DFT results

With HSE, we obtain for CaFe2O4-type BaHo2O4 a largest principal value of the lattice thermal conductivity tensor at room temperature (HSE06, phonon BTE) of 9.01 W/(m K).
Calculations on orthorhombic Ga3BO6 (Pnma, #62) (temperature: 300) with HSE yield a largest principal value of the lattice thermal conductivity tensor at room temperature (HSE06, phonon BTE) of 5.27 W/(m K), an isotropic average of κl at room temperature in the absence of isotopic disorder (HSE06 Boltzmann transport calculation) of 4.74 W/(m K), a HSE06-BTE ratio of four-phonon to total scattering for heat-conducting modes at room temperature of 7.8 %, a MFP below which phonons contribute 50% of κ_lat at room temperature (HSE06, BTE) of 20.8 nm, an aa component of the lattice thermal conductivity tensor at room temperature (phonon Boltzmann equation, DFT-HSE06) of 4.15 W/(m K) and a lattice thermal conductivity along the b axis at room temperature from the Boltzmann transport equation with HSE06 of 4.53 W/(m K).
With HSE, we obtain for tetragonal Ag2SiP2 (I-42d, #122) (temperature: 300) a largest principal value of the lattice thermal conductivity tensor at room temperature (HSE06, phonon BTE) of 1.21 W/(m K), an isotropic average of κl at room temperature in the absence of isotopic disorder (HSE06 Boltzmann transport calculation) of 1.18 W/(m K), a HSE06-BTE ratio of four-phonon to total scattering for heat-conducting modes at room temperature of 31.1 %, a MFP below which phonons contribute 50% of κ_lat at room temperature (HSE06, BTE) of 13.5 nm, an aa component of the lattice thermal conductivity tensor at room temperature (phonon Boltzmann equation, DFT-HSE06) of 1.21 W/(m K) and a lattice thermal conductivity along the b axis at room temperature from the Boltzmann transport equation with HSE06 of 1.21 W/(m K).
With HSE, we obtain for cubic ordered Mg0.75Cd0.25S (P-43m, #215) a largest principal value of the lattice thermal conductivity tensor at room temperature (HSE06, phonon BTE) of 13.22 W/(m K).